Crystal & System & Theory & Remark & Number of conduction electrons per impurity atom \\
\hline
Si$_3$Ge (P-4m2) containing 1.5×10²¹ cm⁻³ of substitutional P_Si (4.17% of the Si sublattice) & ordered alloy, periodic array of neutral dopants, site beside 4 Si, at the undoped r2SCAN lattice, site symmetry -42m, no spin-orbit coupling & TASK on r2SCAN geometries & not checked against measurements; another form is close in energy, and other methods may prefer it & 1 \\